Computed values

Compound & Space group & Case & Theory & Remark & Result & measured \\
\hline
rhombohedral double perovskite Ba$_{2}$BiTaO$_{6}$ & - & tungsten incorporated on the barium sublattice, 1 in 6 & DFT-HSE06 & doubtful & largest local magnetic moment (spin contribution) 1.209 μ_B & - \\
ZrS$_{2}$I$_{2}$ & - & tellurium incorporated on the sulfur sublattice (site 2 of 2) in a sheet, 1 in 12 & DFT (LDA) & - & ionization energy 6.04 eV & - \\
hexagonal La2O3 & P-3m1 & Eu substituting for La, 1 in 18 & DFT-r2SCAN & - & substitutional energy 1.50 eV & - \\
BaAuSn (100) & Imm2, #44 & 9.9 Å film & MS0 & doubtful: it includes the strain energy of another functional's geometry & surface energy γ 0.71 J m⁻² & - \\
TaV3Fe4P4 & Pm & - & AM05 & doubtful: it includes the strain energy of another functional's geometry & mixing energy relative to VFeP and TaFeP in the Pnma structure 4.553 meV per atom & - \\
Fe$_{2}$Co$_{3}$Ni$_{2}$ & - & (100) film, about 8 Å thick (on the ordered crystal's own axes), with Ru for the outermost Fe & DFT-HSE06 & - & total magnetic moment per atom 1.83 μB/atom & - \\
Sr$_{2}$AuCu & P2$_{1}$/m, #11 & - & r2SCAN+SOC & doubtful: it includes the strain energy of another functional's geometry & formation enthalpy -0.45 eV/atom & - \\
Ti$_{3}$Co$_{2}$Ga$_{3}$ (10-10) & P-62m, #189 & 5.7 Å film & DFT-PBEsol & - & E$_{vac}$ − E$_{F}$ 4.23 eV & - \\
YHOSe (010) & P2$_{1}$/m, #11 & 17.8 Å film & DFT-HSE06 & - & calculated band gap 3.27 eV & - \\
PdIn6 & P4/mmm & - & AM05 & - & mean density of states in a window of roughly ±0.4 eV centred on E$_{F}$ 0.451 states/eV per atom & - \\
SiO$_{2}$ & Cc, #9 & antimony incorporated on the silicon sublattice (site 2 of 2), 1 in 12 & DFT-r2SCAN & - & calculated largest energy gap near the Fermi level 3.168 eV; calculated occupied-unoccupied gap 1.311 eV & undoped SiO2 (phase not stated): band gap 9.0 eV (300 K) \\
TaCo$_{4}$Ga$_{3}$ (100) & I4/mmm, #139 & 6.1 Å film & DFT-PBEsol & - & surface energy γ 1.91 J m⁻² & - \\